Task: estimate the PET-MAD-S 1.6+D3(BJ) (machine-learned potential) result for cubic krypton (space group Fm-3m, No. 225).
Answer: elastic stiffness coefficient c11 1.28 GPa, elastic stiffness coefficient c12 2.10 GPa and elastic stiffness coefficient c44 1.58 GPa

Q: What does rVV10 give for monoclinic GeWSSe3 (space group Pm, No. 6)?
A: The DOS within ~0.2 eV of EF is 0.217 states/eV per atom.

Q: What does MACE-MPA-0 (machine-learned potential) give for trigonal LaYGeN2O2 (space group P3m1, No. 156) (remark: doubtful: the cell is unstable against strain in DFT)?
A: The elastic stiffness coefficient c44 is 1.23 GPa and the VRH Poisson's ratio is 0.427.

Q: What does HSE06+D3 give for monoclinic C14H24Ge2 (space group C2/m, No. 12) (at a pressure of 2 GPa)?
A: The distance from hydrogen to the furthest atom in its first coordination sphere is 1.089 Å and the volumetric strain is -12.38 %.